trigonal PtSc₆Sn₂ (space group P31m, no. 157), neutral scandium vacancy (13-fold site), 27-atom cell, from the pure elements by r2SCAN-L (remark: doubtful: it includes the strain energy of another functional's geometry) => formation energy E_f 1.65 eV
monoclinic Ge₂Si (space group P2₁, no. 4), neutral silicon vacancy (site 1 of 2), 24-atom cell, Si-rich by PET-OMat-S (machine-learned potential) => formation energy E_f 1.74 eV
orthorhombic K₂PdS₂ (space group Cmc2₁, no. 36), neutral sulfur vacancy (site 1 of 2), 30-atom cell, from the pure elements by LAK (remark: doubtful: it includes the strain energy of another functional's geometry) => formation energy E_f 2.63 eV
tetragonal CuGaMn₄Se₈ (space group I4̄m2, no. 119), neutral manganese vacancy, 28-atom cell, from the pure elements by r²SCAN => formation energy E_f 3.04 eV
orthorhombic As₂GaIn₃P₂ (space group Fmm2, no. 42), neutral native gallium interstitial, 32-atom cell, from the pure elements by optB88-vdW (remark: doubtful: it includes the strain energy of another functional's geometry) => formation energy E_f 2.67 eV
δ-AlLiO₂, neutral oxygen vacancy, 40-atom cell, from the pure elements by HSE06 (remark: doubtful: it includes the strain energy of another functional's geometry) => formation energy E_f 7.14 eV
rhombohedral S₈Sn₃Ti (space group R3̄m, no. 166), neutral sulfur vacancy (next to 2 Sn and 1 Ti), 24-atom cell, from the pure elements by MACE-MPA-0 (machine-learned potential) => formation energy E_f 1.09 eV
Ni7Sn (space group Fm-3m), neutral Ni vacancy (next to 12 Ni), 32-atom cell, Sn-rich by r2SCAN+rVV10 => formation energy E_f 1.88 eV
orthorhombic MoS₈Ta₂Zr (space group Pmm2, no. 25), neutral sulfur vacancy (next to 2 Mo and 1 Ta), 24-atom cell, from the pure elements by rVV10 => formation energy E_f 3.04 eV
HfNbPtS6 (space group P3m1), neutral Pt-on-Nb antisite, 36-atom cell, from the pure elements by r2SCAN+D3(BJ) => formation energy E_f 2.95 eV
tetragonal Al₂CuRh₃ (space group P4/mmm, no. 123), neutral rhodium vacancy (14-fold site), 24-atom cell, from the pure elements by r2SCAN+rVV10 => formation energy E_f 2.29 eV
orthorhombic Co₅MoNbW (space group Amm2, no. 38), neutral molybdenum on the tungsten site, 32-atom cell, from the pure elements by r2SCAN+rVV10 => formation energy E_f 0.00 eV
tetragonal AgAl₆Ca (space group P4/mmm, no. 123), neutral calcium vacancy, 32-atom cell, from the pure elements by r²SCAN => formation energy E_f 2.67 eV
CuFe2Ge2 (space group Pmma), neutral Cu vacancy, 30-atom cell, from the pure elements by HSE06 (remark: doubtful: it includes the strain energy of another functional's geometry) => formation energy E_f 0.31 eV
trigonal AsIn₆N₅ (space group P31m, no. 157), neutral indium vacancy (site 3 of 3), 36-atom cell, from the pure elements by r²SCAN => formation energy E_f 3.88 eV
tetragonal GaPd₄SnZn₂ (space group P4/mmm, no. 123), neutral tin on the palladium site, 32-atom cell, from the pure elements by PBEsol => formation energy E_f 2.15 eV
tetragonal AuCa₅Zn₄ (space group P4/mmm, no. 123), neutral zinc vacancy (site 1 of 2), 40-atom cell, from the pure elements by r²SCAN => formation energy E_f 0.75 eV
InAl5 (space group P4/mmm), neutral Al vacancy (site 3 of 3), 54-atom cell, In-rich by PBEsol => formation energy E_f 0.42 eV
trigonal Pt₂S₁₀Sn₃ (space group P3̄m1, no. 164), neutral native tin interstitial, 45-atom cell, from the pure elements by vdW-DF (remark: doubtful: it includes the strain energy of another functional's geometry) => formation energy E_f 1.71 eV
tetragonal As₃In₄N (space group P4̄m2, no. 115), neutral indium vacancy (next to 2 N), 32-atom cell, from the pure elements by r²SCAN => formation energy E_f 3.35 eV
hexagonal Fe₆Ge₆Zr (space group P6/mmm, no. 191), neutral iron vacancy, 39-atom cell, from the pure elements by r²SCAN (remark: not the ground state; doubtful: it includes the strain energy of another functional's geometry) => formation energy E_f 0.67 eV
tetragonal Fe₄PdPt₃ (space group P4/mmm, no. 123), neutral iron vacancy, 32-atom cell, from the pure elements by r²SCAN (remark: doubtful: it includes the strain energy of another functional's geometry) => formation energy E_f 1.47 eV
cubic MoPd₁₂ (space group Im3̄, no. 204), neutral native molybdenum interstitial, 26-atom cell, Pd-rich by HSE06 (remark: doubtful: it includes the strain energy of another functional's geometry) => formation energy E_f 2.65 eV
tetragonal K₂LiNaTe₂ (space group P4̄m2, no. 115), neutral lithium on the sodium site, 48-atom cell, from the pure elements by r2SCAN+D3(BJ)-ATM => formation energy E_f -0.28 eV